Cu3Au-type Pt₃Sn, gallium replacing tin, 1-in-8 replacement / SG4 (remark: doubtful: it includes the strain energy of another functional's geometry) / ΔE_sub: -0.17 eV
Sc4NS (space group C2/m), (010) surface, 5.0 Å film / DFT-PBEsol / computed electronic band gap: 0.00 eV
Nb2TiSe6, As substituting for Se (next to 1 Nb and 2 Ti) in a sheet, 1 in 18 / r2SCAN-L / work function φ: 5.03 eV
La2PtAl3 (space group R-3m), neutral La vacancy, 24-atom cell / DFT-HSE06 / density of states within about 0.4 eV of the Fermi energy: 0.487 states/eV per atom
ordered Mg₀.₅Cd₀.₅S₀.₅Se₀.₅ (space group P4/mmm), (110) surface, 16.3 Å slab / PET-OMAD-S (machine-learned potential) / γ_surf: 0.25 J/m2
MgY₂Se₃ (space group I4/mmm), (110) surface, 11.2 Å slab / r2SCAN+SOC / density of states within about 0.2 eV of the Fermi energy: 0.386 states/eV per atom
TaNi2Al (space group Fm-3m), (110) surface, 12.6 Å film / DFT-PBEsol / work function φ: 4.49 eV
MgHfN₂ (space group I4₁/amd) / mBJ / computed largest Eg near the Fermi energy: 2.019 eV / computed ε(lowest unoccupied) − ε(highest occupied): 2.019 eV
AgAl (space group R3̄m), tin replacing aluminum (next to 3 Ag and 9 Al), 1-in-16 replacement / DFT-r2SCAN / ΔE_sub: 0.89 eV
HfCuSn (space group P4/nmm), zirconium replacing hafnium, 1-in-8 replacement / DFT-PBEsol / lattice constant a: 3.976 Å / c-axis length: 6.921 Å / average nearest-neighbor distance at the 9-coordinate dopant site: 2.995 Å / atomic volume change ΔΩ/Ω0: 0.290 %
Nb3Bi (space group Pm-3n), Ag substituting for Bi, 1 in 8 / DFT-PBEsol / ΔE_sub: 1.57 eV
BaSn₂O₃ (space group Cmcm) / DFT-PBEsol / mean atomic volume: 20.2 Å3/atom
Ag₃CuIn₄Te₈ (space group P4̄), zirconium replacing indium (site 2 of 3), 1-in-8 replacement / r2SCAN+D3(BJ) / total spin magnetic moment of the cell: 1 μB / largest atomic spin magnetic moment: 0.571 μB
Ir₂BiO₆ (space group P3̄1m), (112̄0) surface, 5.3 Å slab / DFT-HSE06 (remark: not the ground state; doubtful) / electron affinity: 5.67 eV
Zr₂N₂O (space group I4/mmm), (101) surface, 3.8 Å slab / HISS / ionisation energy: 6.13 eV
ordered Sn₀.₅Ge₀.₅S₀.₅Se₀.₅ (space group P2₁/m), isolated sheet, 1 layer thick / rev-vdW-DF2 / cleavage energy Ecl: 0.44 J/m2
TiMoN (space group P4/nmm), neutral nitrogen vacancy, 24 atoms per supercell / SCAN+rVV10 / density of states within about 0.4 eV of the Fermi energy: 0.490 states/eV per atom
SrMg₂Zn₉ (space group C2/m), neutral zinc vacancy (site 2 of 3), pure-element reservoirs, 36-atom supercell / DFT-PBEsol / energy of formation: 0.44 eV
LuHCl (space group R-3m), sheet, 3 layers / optPBE-vdW / cleavage energy Ecl: 0.29 J/m2
USAs (space group P4/nmm), neutral sulfur vacancy, pure-element reservoirs, 24-atom supercell / DFT-PBEsol / energy of formation: 4.76 eV
Co₂Pd (space group P6̄2m), (101̄0) surface, 3.9 Å slab / CHGNet 0.3.0 (machine-learned potential) / γ_surf: 1.42 J/m2
Co5Ni2Al7 (space group P-1), neutral Al-on-Co antisite (site 1 of 3), 28-atom cell, from the pure elements / DFT-HSE06 (remark: doubtful: it includes the strain energy of another functional's geometry) / energy of formation: 1.27 eV
CaLaPd₄Ge₂ (space group P6̄m2) / DFT-PBEsol (remark: without LO-TO splitting) / highest Γ-point phonon frequency: 209 1/cm
CaHfCu₄Al₂ (space group P6̄m2), titanium replacing hafnium, 1-in-4 replacement / vdW-DF3-opt1 / density of states within about 0.4 eV of the Fermi energy: 0.460 states/eV per atom
hexagonal diamond silicon, (101̄1) surface, 7.3 Å layer with hydrogen surface passivation / TASK / ionisation energy: 4.88 eV
Zn₃Se₂Te (space group P6₃mc), (101̄0) surface, 3.5 Å slab / DFT-r2SCAN / γ_surf: 0.27 J/m2
Rh₂CoCu₂Al₅ (space group Amm2), (010) surface, 4.2 Å slab / DFT-r2SCAN / density of states within about 0.2 eV of the Fermi energy: 0.459 states/eV per atom / DOS spin polarization near EF: -1.50 % / largest atomic spin magnetic moment: 1.272 μB
Au₃TaSe₄ (space group P4̄3m), neutral selenium-on-gold antisite defect, 32 atoms per supercell / DFT-HSE06 / total spin magnetic moment of the cell: 1 μB / largest atomic spin magnetic moment: 0.353 μB
Ba₄PtP, (001) slab, slab thickness of about 10 Å, indexed in the ordered cell, Pt atoms nearest the surface replaced with Au / DFT-r2SCAN / density of states within about 0.2 eV of the Fermi energy: 0.965 states/eV per atom
Y₂MnSe₄ (space group Fd3̄m), neutral selenium vacancy, 28 atoms per supercell / DFT-PBEsol (remark: doubtful: the moment doesn't fit the electron count, so bands are partly filled on this k-mesh) / total spin magnetic moment of the cell: 18.11 μB / largest atomic spin magnetic moment: 4.210 μB
ScZr4In (space group Cmmm) / DFT-HSE06 / density of states within about 0.2 eV of the Fermi energy: 0.691 states/eV per atom
silver gallium telluride (space group P2₁/c), (010) surface, 4.1 Å slab / DFT-r2SCAN / γ_surf: 0.22 J/m2